Calculated properties

the reaction CH3CH2OH* → CH3CH2O* + H* on Mo(110) precovered with 2.9 (CH3)3CN per nm², 1.75 nm² cell / optB88-vdW//rev-vdW-DF2 (remark: the same calculation in rev-vdW-DF2 missed its lab check on clean surfaces' barriers; the clean surface's cell may differ in width) / ΔE_TS relative to the clean surface (gas-phase reference for both): 0.37 eV
SiH2Cl2* scission to SiH2Cl* + Cl* on Si-terminated IrSi (011) (axis convention b < a < c) precovered by 7.6 Si nm⁻², slab cell with a surface area of 1.57 nm² / RPBE//rev-vdW-DF2 (remark: the clean surface's value is doubtful; it binds differently on the clean surface) / ΔE_TS relative to the clean surface (gas-phase reference for both): 0.62 eV
reaction Ni(iPr-amd)2* → Ni(iPr-amd)* + iPr-amd* on Ni/Si-terminated NiSi(111) precovered with 3.9 Cl per nm², 1.54 nm² cell, iPr-amd: N,N'-diisopropylacetamidinate / r2SCAN+rVV10//rev-vdW-DF2 (remark: the same calculation in rev-vdW-DF2 missed its lab check on clean surfaces' barriers; the saddle has no imaginary mode on a rigid slab; the layer rearranges into a higher form than its reference, and a lower one may exist; the search may have missed a lower arrangement of the layer; the clean surface was searched harder than the layer; it binds differently on the clean surface; the clean surface's value is doubtful) / ΔE_TS relative to the clean surface (gas-phase reference for both): 0.90 eV
reaction Rh(EtCp)(cod)* + O* → Rh(cyclo[CCH2CH2CHCHCH2CH2CH])(EtCp)* + OH* on Rh(211) precovered with 7.9 O per nm², 1.78 nm² cell, cod: 1,5-cyclooctadiene / rev-vdW-DF2 (remark: this method missed its lab check on clean surfaces' barriers; the barrier may be too high, as the path starts above the reactants' lowest state; the surface itself rearranges; it binds differently on the clean surface; the clean surface's cell may differ in width) / ΔE_TS relative to the clean surface (gas-phase reference for both): 3.48 eV
the reaction Ti(N(CH3)2)3(Cp)* → Ti(cyclo[CCHCHCHCH])(N(CH3)2)3* + H* on Si-terminated C54-TiSi2(111) precovered with 13.2 H per nm², 1.82 nm² cell / optB88-vdW//rev-vdW-DF2 (remark: the same calculation in rev-vdW-DF2 missed its lab check on clean surfaces' barriers; the layer has a lower arrangement that the search missed; the surface itself rearranges; counts from the reactant's rearranged layer; the top may be too high, as its layer is in a higher form than the reactant's; the search may have missed a lower arrangement of the layer; may include a further rebuilding of the surface; the clean surface was searched harder than the layer; it binds differently on the clean surface) / ΔE_TS relative to the clean surface (gas-phase reference for both): 0.59 eV
SiH3CH3* → CH3* + SiH3* on Si-terminated NbSi2(10-12) with 3.9 N(CH3)2 nm⁻² preadsorbed, slab cell with a surface area of 1.53 nm² / rev-vdW-DF2 (remark: this method missed its lab check on clean surfaces' barriers; the surface itself rearranges; the layer rearranges into a higher form than its reference, and a lower one may exist; the clean surface was searched harder than the layer; it binds differently on the clean surface) / ΔE_TS relative to the clean surface (gas-phase reference for both): 1.38 eV
reaction Al(CH3)2Cl* → Al(CH3)2* + Cl* on Al-terminated RuAl(100) precovered with 1.9 dmbd per nm², 1.61 nm² cell, dmbd: 2,3-dimethylbutadiene / RPBE//rev-vdW-DF2 (remark: the barrier may be too high, as the path starts above the reactants' lowest state; the saddle has no imaginary mode on a rigid slab; the clean surface's cell may differ in width) / ΔE_TS relative to the clean surface (gas-phase reference for both): 0.58 eV
reaction Ni(CH2CHCH2)(Cp)* → Ni(cyclo[CCHCHCHCH])(CH2CHCH2)* + H* on Ni-terminated δ-Ni2Si(100) (axes b < a < c) precovered with 3.8 Cl per nm², slab cell with a surface area of 1.05 nm² / rev-vdW-DF2 (remark: this method missed its lab check on clean surfaces' barriers; the layer rearranges into a higher form than its reference, and a lower one may exist; it binds differently on the clean surface) / ΔE_TS relative to the clean surface (gas-phase reference for both): 0.80 eV